First-principles data

According to PBEsol + Landauer transport, H at the Σ11 (113)[1-10] symmetric tilt grain boundary in fcc Ir (interstitial, 2.72 solute atoms per nm²) (remark: the same calculation in r2SCAN missed its lab check on pure metals' clean boundaries; may not be converged) has a ΔγGB (specific resistance change from the clean GB) of 0.005 fΩ m², a Sharvin-corrected specific resistance of 0.284 fΩ m², a mean electron reflection probability of 36.8 % and a Landauer conductance per unit area of 1.296 ×10¹⁵ S/m².